Simulation summary

| Crystal | Space group | System | Method | Result |
|---|---|---|---|---|
| fcc palladium | - | uniaxial [111] strain of +1%, laterally clamped | DFT-PBEsol | mean nearest-neighbour (NN) spacing 2.741 Å; shortest Pd–neighbor distance in the first coordination shell 2.741 Å; longest Pd bond length in the first coordination shell 2.760 Å |
| rhombohedral Al2PSb | R3m | under biaxial strain of +1.6% in the (0001) plane, other dimensions fixed | DFT-PBEsol | mean nearest-neighbour (NN) spacing 2.471 Å; shortest P–neighbor distance in the first coordination shell 2.383 Å; longest P bond length in the first coordination shell 2.500 Å |